Computed values

Calculations on the (100) facet of Y2NBi (No. 129) (11.3 Å film) with r2SCAN yield a density of states N(E) averaged over approximately E_F ± 0.2 eV of 0.104 states/eV per atom. Calculations on FeCa4O5 (No. 87) with r2SCAN (remark: doubtful: the run may have ended in a false, metastable or unconverged electronic or spin state) yield a density of states N(E) averaged over approximately E_F ± 0.2 eV of 0.359 states/eV per atom and a spin polarization around the Fermi energy of -100 %. With r2SCAN, we obtain for the (110) surface of V4Rh5 (I4/mmm) (11.3 Å film) a density of states N(E) averaged over approximately E_F ± 0.2 eV of 0.931 states/eV per atom, a spin polarization around the Fermi energy of 51.43 % and a maximum site-projected spin moment of 1.846 Bohr magnetons. With r2SCAN, we obtain for a (100) film of WPd3 (about 9 Å thick ({0001} on the underlying hexagonal axes)) a density of states N(E) averaged over approximately E_F ± 0.2 eV of 0.790 states/eV per atom. With r2SCAN+rVV10, we obtain for ZnCuAs (No. 216) a density of states N(E) averaged over approximately E_F ± 0.2 eV of 0.222 states/eV per atom and an average v_F of 8.094 10⁵ m/s. With r2SCAN, we obtain for the (11-20) surface of TiZnGa (P-6m2) (12.5 Å film) a density of states N(E) averaged over approximately E_F ± 0.2 eV of 0.515 states/eV per atom. With PBEsol, we obtain for the (010) facet of Pd5Se (No. 12) (4.3 Å film) a density of states N(E) averaged over approximately E_F ± 0.2 eV of 0.895 states/eV per atom. Calculations on a (010) film of Ti5TaCo6 (about 12 Å thick ({110} on the underlying cubic axes)) with MS-B86bl (remark: doubtful) yield a density of states N(E) averaged over approximately E_F ± 0.2 eV of 0.686 states/eV per atom, a spin polarization around the Fermi energy of 46.48 % and a maximum site-projected spin moment of 1.231 Bohr magnetons. Calculations on the (010) facet of Ga2Sr2Ge (No. 12) (4.2 Å film) with PBEsol yield a density of states N(E) averaged over approximately E_F ± 0.2 eV of 0.773 states/eV per atom. Calculations on the (100) facet of Sc5Sb4S (No. 139) (8.1 Å film) with HSEsol yield a density of states N(E) averaged over approximately E_F ± 0.2 eV of 0.308 states/eV per atom. With HISS, we obtain for the (001) surface of Ti2CrCN2 (Immm) (13.3 Å film) a density of states N(E) averaged over approximately E_F ± 0.2 eV of 0.160 states/eV per atom, a spin polarization around the Fermi energy of -26.37 % and a maximum site-projected spin moment of 2.533 Bohr magnetons. Calculations on the (100) facet of Al3Cu8 (No. 12) (8.0 Å film) with HSE06 (remark: doubtful) yield a density of states N(E) averaged over approximately E_F ± 0.2 eV of 0.273 states/eV per atom. Calculations on the (001) facet of CV2 (No. 60) (7.5 Å film) with PBEsol yield a density of states N(E) averaged over approximately E_F ± 0.2 eV of 0.665 states/eV per atom. With r2SCAN, we obtain for the (100) surface of YPd3Au4 (I4/mmm) (10.2 Å film) a density of states N(E) averaged over approximately E_F ± 0.2 eV of 0.402 states/eV per atom. Calculations on a thin film exposing the (110) face of Zn2CuTa (about 8 Å thick, with Au for the outermost Cu) with r2SCAN yield a density of states N(E) averaged over approximately E_F ± 0.2 eV of 0.327 states/eV per atom. With r2SCAN, we obtain for the (010) surface of Zr2AlSi2 (C2/c) (5.2 Å film) a density of states N(E) averaged over approximately E_F ± 0.2 eV of 0.500 states/eV per atom.